Simulation summary

cubic GeC<sub>7</sub> (P-43m) (+0.5% (001) biaxial strain) was studied in GGA-PBE, where its density equals 4.456 g/cm³, its mean distance to the nearest neighbour equals 1.659 Å, its shortest distance from Ge to its first shell of neighbours equals 1.829 Å, its longest distance from Ge to its first shell of neighbours equals 1.829 Å and its strain normal to the (001) plane equals -0.212 %.
orthorhombic GaIn<sub>3</sub> (Cmmm) was studied in WC, where its volume equals 24 Å³/atom.
Ga3Al2N3Bi2 (R3m) was studied in GGA-PBEsol, where its volume equals 17 Å³/atom.
3C-carborundum (-2% (111) biaxial strain) was studied in GGA-PBEsol, where its energy relative to the unstrained cell equals 16.10 meV/atom and its mean in-plane stress, positive in tension equals -12.86 GPa.
tetragonal Fe<sub>2</sub>In<sub>2</sub>CSe (P4mm) was studied in GGA-PBE (remark: doubtful: it includes the strain energy of another functional's geometry), where its formation energy equals 0.1 eV/atom.
Within PET-OMat-S (machine-learned potential), antifluorite dimagnesium plumbide (uniaxial strain ∥ [110]: +1%) is found to have an energy relative to the unstrained cell of 0.453 meV/atom and a uniaxial stress, positive in tension of 0.525 GPa.
rhombohedral Mg<sub>5</sub>S<sub>3</sub>Se<sub>2</sub> (R3m) was studied in GGA-PBE, where its volume equals 25 Å³/atom.
rhombohedral Cu<sub>3</sub>AgPt (R3m) was studied in EAM (force field) (remark: without LO-TO splitting), where its highest zone-center phonon frequency equals 239 cm-1.
Within rigid-ion Morse (force field), GeSi3O8 (C2) (at 4 GPa) (remark: without LO-TO splitting) is found to have a highest zone-center phonon frequency of 1077 cm-1.
Within PET-OMat-S (machine-learned potential), MnP-type molybdenum monoarsenide is found to have a formation energy of -0.2 eV/atom.
Within GGA-PBE, orthorhombic CaLi<sub>4</sub>B<sub>2</sub>O<sub>6</sub> (Pnnm) (+3% (100) biaxial strain) is found to have a volume of 11 Å³/atom.
rhombohedral Li<sub>2</sub>SbNbO<sub>6</sub> (R-3) (uniaxial ε_[0001] = +1.5%, ε<sub>⊥</sub> = 0) was studied in GGA-PBE, where its energy relative to the unstrained cell equals 1.706 meV/atom and its uniaxial stress, positive in tension equals 3.298 GPa.
Within GGA-PBE, a free-standing 2D crystal of SnZrSe<sub>4</sub> is found to have a work function of 5.9 eV.
Within GGA-PBEsol, monoclinic Ga<sub>2</sub>Si<sub>2</sub>O<sub>7</sub> (C2/c) is found to have a volume of 11 Å³/atom.
cubic indium monoarsenide (F-43m) (+3% (110) biaxial strain) was studied in GGA-PBE, where its energy relative to the unstrained cell equals 14.66 meV/atom and its mean in-plane stress, positive in tension equals 2.767 GPa.
Co3Pt4Sn4 (P3m1) was studied in SevenNet-0 (machine-learned potential), where its elastic constant C44 equals 9.44 GPa and its Poisson's ratio (Hill average) equals 0.471.
Within PET-OMAD-S (machine-learned potential), tetragonal SnHfSe<sub>4</sub> (I4<sub>1</sub>/a) is found to have a formation energy of -0.7 eV/atom.
SnSi2Ge3 (P3m1) (+1.6% uniaxial strain along [1-100]) was studied in GGA-PBEsol, where its mean transverse strain equals -0.354 %.
Within HSE06@PBE, tetragonal tungstic oxide (P-42<sub>1</sub>m) is found to have a calculated band gap of 2.8 eV. Experiment gives WO3 (P21/c) a band gap of 2.6 eV (bulk).
Within HSE, cubic dicopper oxide (Pn-3m) (shear strain of +1.5% between the [001] and [110] directions) is found to have a calculated band gap of 1.9 eV. Experimentally, unstrained Cu2O (cuprite, Pn-3m) has a band gap of 2.0 eV.
GeSi11 (Cm) (+1.2% biaxial strain in the (001) plane) was studied in PET-MAD-S 1.6 (machine-learned potential), where its energy relative to the unstrained cell equals 2.998 meV/atom and its mean in-plane stress, positive in tension equals 1.948 GPa.
Within SevenNet-0 (machine-learned potential), Nb4BCTe2 (P-3m1) is found to have a bulk modulus of 146 GPa.
rhombohedral cobalt orthotellurate (R3) was studied in PET-OMat-S (machine-learned potential) (remark: not the ground state; without LO-TO splitting), where its highest zone-center phonon frequency equals 621 cm-1.
trigonal Mo<sub>2</sub>SSe<sub>3</sub> (P-3m1) was studied in r2SCAN+rVV10, where its hole mass (harmonic mean over directions) equals 0.996 m_e.